Bi2Sb2Se3Te3 (space group P-1), neutral Bi-on-Te antisite (3-fold site), 30-atom cell | BLYP+D3(BJ) | calculated gap between filled and empty levels: 0.000 eV